{"formula": "silver hexafluoroaluminate", "sg": "P2₁/c", "xc": "r²SCAN", "atomic volume [Å^3/atom]": 13}
{"formula": "PSe₂Y₄", "sg": "R3̄m", "xc": "r2SCAN+rVV10", "atomic volume [Å^3/atom]": 25}